Formula & Space group & Theory & Remark & ΔE_f [eV/atom] \\
\hline
Sr2ZnAl3 & Cm & vdW-DF-cx & doubtful: it includes the strain energy of another functional's geometry & -0.3 \\